| Crystal | Space group | System | Theory | Remark | Hall carrier density at 295 K from the absolute value of the average Hall coefficient [×10²² cm⁻³] | 295 K Hall mobility per nm of MFP [cm²/(V s)] |
|---|---|---|---|---|---|---|
| Y2Ir3Ge5 | Ibam | r2SCAN structure, axes c < a < b | PBEsol + Boltzmann transport with a constant mean free path | the same calculation in r2SCAN missed its lab check | 1.65 | 1.28 |
| LiPtIn2 | No. 225 | r2SCAN-optimized geometry | HSE06 + Boltzmann transport with a constant mean free path | the same calculation in r2SCAN missed its lab check | 2.52 | 2.07 |
| Pd3Bi2S2 | No. 199 | r2SCAN-optimized geometry | HSE06 + Boltzmann transport with a constant mean free path | the same calculation in r2SCAN missed its lab check | 1.37 | 1.54 |
| tetragonal Al3Zr | - | r2SCAN-optimized geometry | LAK + Boltzmann transport with a constant mean free path | the same calculation in r2SCAN missed its lab check | 6.37 | 0.511 |
| NbRh3 | No. 221 | r2SCAN-optimized geometry | HSE06 + Boltzmann transport with a constant mean free path | the same calculation in r2SCAN missed its lab check | 5.65 | 1.03 |
| Heusler Ni2ZrSn | - | r2SCAN-optimized geometry | r2SCAN + SOC + Boltzmann transport with a constant mean free path | the same calculation in r2SCAN missed its lab check | 1.90 | 2.39 |
| WP2 | Cmc21 | r2SCAN structure, axes a < c < b | r2SCAN + Boltzmann transport with a constant mean free path | this method missed its lab check; so anisotropic that a polycrystal's value can lie far from the mean | 0.927 | 1.61 |
| Ir3Ge7 | No. 229 | r2SCAN-optimized geometry | r2SCAN + SOC + Boltzmann transport with a constant mean free path | the same calculation in r2SCAN missed its lab check | 0.0770 | 8.97 |
| MoPt | Pmma | r2SCAN structure, axes b < a < c | r2SCAN + SOC + Boltzmann transport with a constant mean free path | the same calculation in r2SCAN missed its lab check; so anisotropic that a polycrystal's value can lie far from the mean | 4.24 | 1.44 |
| LiPd | P-6m2 | r2SCAN structure | r2SCAN + Boltzmann transport with a constant mean free path | this method missed its lab check; so anisotropic that a polycrystal's value can lie far from the mean | 3.59 | 1.46 |
| LiPd2Sn | No. 225 | r2SCAN-optimized geometry | HSE06 + Boltzmann transport with a constant mean free path | the same calculation in r2SCAN missed its lab check; the lattice has imaginary phonons at 295 K in one or more functionals | 103 | 0.0732 |
| TiP-type HfAs | - | r2SCAN-optimized geometry | r2SCAN + SOC + Boltzmann transport with a constant mean free path | the same calculation in r2SCAN missed its lab check | 0.403 | 4.57 |
| TaRh2 | No. 62 | r2SCAN-relaxed structure, b < a < c | HSE06 + Boltzmann transport with a constant mean free path | the same calculation in r2SCAN missed its lab check | 0.704 | 3.31 |
| Ru2P | No. 62 | r2SCAN-relaxed structure, b < a < c | r2SCAN + SOC + Boltzmann transport with a constant mean free path | the same calculation in r2SCAN missed its lab check | 3.39 | 0.810 |
| cubic SnP | - | r2SCAN-optimized geometry | r2SCAN + SOC + Boltzmann transport with a constant mean free path | the same calculation in r2SCAN missed its lab check | 2.64 | 2.58 |
| Re3As7 | Im-3m | r2SCAN structure | LAK + Boltzmann transport with a constant mean free path | the same calculation in r2SCAN missed its lab check; the mean Hall coefficient's sign depends on the scattering that is assumed | 0.585 | 2.53 |
| Zr2Zn | No. 139 | r2SCAN-optimized geometry | PBEsol + Boltzmann transport with a constant mean free path | the same calculation in r2SCAN missed its lab check; the lattice has imaginary phonons at 295 K in one or more functionals | 8.22 | 0.751 |
| Y2CoGa8 | No. 123 | r2SCAN-optimized geometry | r2SCAN + SOC + Boltzmann transport with a constant mean free path | the same calculation in r2SCAN missed its lab check; so anisotropic that a polycrystal's value can lie far from the mean | 2.10 | 2.04 |
| ZrOs | No. 221 | r2SCAN-optimized geometry | LAK + Boltzmann transport with a constant mean free path | the same calculation in r2SCAN missed its lab check | 1.55 | 1.79 |
| Zr5Sn3S | No. 193 | r2SCAN-optimized geometry | r2SCAN + SOC + Boltzmann transport with a constant mean free path | the same calculation in r2SCAN missed its lab check; so anisotropic that a polycrystal's value can lie far from the mean | 3.65 | 0.529 |
| Pt5GaP | No. 123 | r2SCAN-optimized geometry | PBEsol + Boltzmann transport with a constant mean free path | the same calculation in r2SCAN missed its lab check; the lattice has imaginary phonons at 295 K in one or more functionals | 1.47 | 1.14 |
| LuRh4B4 | No. 137 | r2SCAN-optimized geometry | r2SCAN + Boltzmann transport with a constant mean free path | this method missed its lab check | 5.02 | 0.909 |
| RhGa3 | No. 63 | r2SCAN-optimized geometry with lattice parameters a < c < b | HSE06 + Boltzmann transport with a constant mean free path | the same calculation in r2SCAN missed its lab check | 3.37 | 1.16 |
| Lu6Ni2Sn | No. 71 | r2SCAN-optimized geometry with lattice parameters a < b < c | HSE06 + Boltzmann transport with a constant mean free path | the same calculation in r2SCAN missed its lab check | 0.587 | 1.71 |